Calculated properties

HSE06 hybrid DFT predicts that substitutional Cr on the Mo site next to Se vacancy in freestanding 2H-MoSe2 monolayer (remark: such sites, shapes and spins missed their lab check) has a Cr–Se bond length to the nearest neighbor (q = +1) of 2.41 Å, a q_Bader(Cr), charge state +1 of 1.03 e, a Cr–Se bond length to the nearest neighbor (q = 0) of 2.42 Å, a q_Bader(Cr), charge state 0 of 1.04 e, a Cr–Se bond length to the nearest neighbor (q = -1) of 2.42 Å and a q_Bader(Cr), charge state -1 of 1.04 e.